zinc indate (ZnIn2O4) (Pnma, no. 62) (+1.2% uniaxial strain along [100]) was studied in DFT-PBEsol, where its d_max from O to its first coordination shell equals 2.249 Å and its strain averaged over the two transverse directions equals -0.512 %.